evGW0 from r²SCAN gives Mg2ZnN2 (R-3m) an evGW0 direct band gap of 3.57 eV.

r²SCAN+rVV10 predicts that the (011) facet of Ba3Ir (Cmcm) has a surface energy of 0.34 J/m2.

HSE06 hybrid DFT gives AuNa2P (Cmcm) (wavelength: 589) a HSE06 refractive index at 589 nm of 2.83 and an optical birefringence at a wavelength of 589 nm based on the HSE06 electronic structure of 0.679.

In the lab, As2Te3 (P21/c) shows a density of 6.1 g/cm³. In the lab, As2Te3 (C2/m) shows a cohesive energy of 2.64 eV per atom (heats of formation). r²SCAN+rVV10 gives arsenic tritelluride (P21/c) a ρ of 5.73 g/cc, an E_compound − E_competing phases of 23 meV per atom and a cohesive energy Ec of 2.71 eV/atom.

HSE06 hybrid DFT gives Bi2SiO5 (Cmc21) a magnetization M of 0.00 μ_B/atom.

r2SCAN meta-GGA predicts that Co3Ge3Mn2V (Amm2) has a heat of formation of -0.25 eV/atom.

r2SCAN meta-GGA predicts that Ir2Pt2TiWZn2 (P-4m2) has a calculated E_gap of 0.00 eV.

r²SCAN+D4 predicts that Y2NBrF (P-3m1) has a heat of formation of -2.56 eV/atom.

r²SCAN+rVV10 gives Ca2HfN4Sn (C2/m) a compression modulus of 170 GPa.

a learned potential, on a structure that the potential relaxed and DFT didn't gives B22P3S4 (P-3m1) a volume of the MLFF-optimized structure without DFT optimization of 10.18 Å³ per atom, a formation energy from a machine-learning potential on its own relaxed structure without DFT relaxation of -0.368 eV/atom and a ΔE_MLIP vs. competing phases (MLIP-relaxed, not DFT-relaxed) of 9 meV per atom.

r²SCAN+rVV10 predicts that LuOSi3 (P-3m1) has a magnetization M of 0.00 μ_B/atom.

r2SCAN meta-GGA predicts that the (331) facet of Pb3Sc (Pm-3m) has an electron work function of 3.76 eV.